First-principles data

[DFT-r2SCAN] MgZn2In (space group P4/mmm): magnitude of the Zn quadrupole coupling constant = 1.13 MHz, frequency of the uppermost Zn NQR line = 0.321 MHz, electric field gradient Vzz at In = 3.46 ×10²¹ V/m², quadrupole asymmetry parameter for indium = 0.00, magnitude of the In quadrupole coupling constant = 64.6 MHz, frequency of the uppermost In NQR line = 10.8 MHz
[DFT-r2SCAN] ZrTi2Au (space group #131): magnitude of the Ti quadrupole coupling constant = 8.54 MHz, frequency of the uppermost Ti NQR line = 1.79 MHz